Calculated properties

B3LYP-D4/C-PCM with 12 explicit outer waters predicts that the aqueous [TaOF(OH)4]²⁻ ion (octahedral, spin multiplicity 1) has an average Ta–F bond length of 2.114 angstrom, an average Ta–O(oxo) bond length of 1.814 angstrom, an average Ta–O(hydroxide) bond length of 2.036 angstrom, a number of hydrogen bonds donated to outer-sphere water molecules of 1 and a number of H-bonds accepted by the solute from the outer waters of 9.